Formula; Space group; System; Method; Remark; Result
diamond (C); -; cadmium on a lattice site (Cd_C), charge state +1, 3 unpaired electrons, free-carrier scattering neglected, defect concentration 1 × 10²⁰ cm⁻³; r2SCAN + T-matrix and Boltzmann transport; "this method missed its lab check on dopants that give free carriers; leaves out scattering by the defect's spin or reorientation"; "drop in κ_lat at T = 300 K 79 %; increase in thermal resistivity at 300 K 1.6 m K/kW"
RuAl; Pm-3m; in tension along [211], other stresses relaxed; r²SCAN; "run without spin, though a magnetic state lies lower at the highest stress; past the first instability in r2SCAN"; "min. Ru-Al distance at max. stress (neighbors defined at zero strain) 2.52 Å; d_max(Ru–Al) at peak stress over pairs that are neighbors at zero strain 3.05 Å; shortest Ru–Ru bond length at peak stress among bonds present in the unstrained crystal 2.98 Å; max. Ru-Ru interatomic distance at max. stress (zero-strain neighbor list) 3.34 Å; shortest Al–Al bond length at peak stress among bonds present in the unstrained crystal 2.98 Å; max. Al-Al interatomic distance at max. stress (zero-strain neighbor list) 3.34 Å"